Calculated properties

| crystal | symmetry | system | functional | remark | result |
|---|---|---|---|---|---|
| Na$_2$SrTeI$_2$ | Ibam | (110) slab, against: InP | band alignment (HSE06, as a correction to r2SCAN+rVV10) | - | HSE06 conduction band offset relative to InP 2.51 eV; HSE06 valence band offset (hole barrier) from InP -0.31 eV; HSE06 limiting barrier height for carriers from InP -0.31 eV |
| Bi$_6$MgO$_4$(PO$_4$)$_4$ | P$\bar{1}$ | ($\bar{1}$11) slab, against: InP | band alignment (HSE06, as a correction to r2SCAN) | the crystal distorts in a learned potential | HSE06 conduction band offset relative to InP 1.92 eV; HSE06 valence band offset (hole barrier) from InP 1.54 eV; limiting band-offset barrier for carriers from InP at the most stable face (HSE06) 1.54 eV |
| La2WO6 | P212121 | (210) surface, against: InP | band alignment (HSE06, as a correction to r2SCAN) | - | HSE06 conduction band offset relative to InP 1.86 eV; HSE06 valence band offset (hole barrier) from InP 1.55 eV; limiting band-offset barrier for carriers from InP at the most stable face (HSE06) 1.55 eV |
| AcTaO$_4$ | C2/c | (010) slab, against: InP | band alignment (HSE06, as a correction to r2SCAN) | - | HSE06 conduction band offset relative to InP 2.53 eV; HSE06 valence band offset (hole barrier) from InP 1.94 eV; limiting band-offset barrier for carriers from InP at the most stable face (HSE06) 1.94 eV |
| LuAP perovskite | - | (100) slab, against: InP | band alignment (HSE06, as a correction to r2SCAN) | about 0.6 eV more on a face of like energy | HSE06 conduction band offset relative to InP 4.16 eV |